formula & functional & remark & barrier to pass through the sheet from its deepest site [eV] \\
\hline
In adatom on free-standing 1H-WSe$_2$ monolayer with a W monovacancy & r2SCAN+rVV10 & not checked against measurements; leaving the opening costs more & 1.84 \\